DFT results

Calculations on the (11-20) surface of CaLaPTe [R3m] (15.1 Å film) with HSE12 (remark: doubtful: it includes the strain energy of another functional's geometry) yield a surface energy of 0.9 J/m^2.
With HISS, we obtain for the (001) face of iron(II) niobate (FeNb2O6) [C2/m] (slab thickness = 6.0 Å) (remark: doubtful: it includes the strain energy of another functional's geometry) a surface energy of 1.1 J/m^2.